Calculated properties

PBEsol predicts that TaNiCuAl [F-43m, cubic] has a formation energy of -0.28 eV per atom.
MACE-MPA-0 (machine-learned potential) predicts that In2Ga3P3O3 [Pmm2] has a formation energy of -0.86 eV per atom.
PBEsol+D3 gives CsNa2As [Fm-3m, cubic] a formation energy of -0.42 eV per atom.
HSE06 gives Ba2RhTaO6 [Fm-3m, cubic] a formation energy of -2.59 eV per atom.